Computed values

Formula  System  Theory  Result
gas-phase EtCp protonolysis (EtCp)Rh(CO)2 + HCl → RhCl(CO)$_{2}$ + EtCpH  EtCpH: 1-ethylcyclopentadiene  ωB97X-D3(BJ)  d(Rh–Cl) of the new bond in the first product 2.24 Å; Mayer bond order of the first product's new rhodium–chlorine bond 0.84; partial atomic charge (Hirshfeld) on Rh in product 1 0.27 e; newly formed H–C bond distance in product 2 1.11 Å; H–C Mayer bond order in the second product (new bond) 0.92
the transition state of the gas-phase protolysis RhCl3 + (CH3)3CNH2 → Rh((CH3)3CNH)Cl2 + HCl  singlet path  ωB97X-D3(BJ)  Rh-Cl distance (breaking bond) 2.48 Å; Mayer bond order of the scissile rhodium–chlorine bond 0.43; H-N distance (breaking bond) 2.09 Å; Mayer bond order of the scissile hydrogen–nitrogen bond 0.03; forming Rh–N bond length 1.93 Å; Mayer bond order of the developing rhodium–nitrogen bond 1.01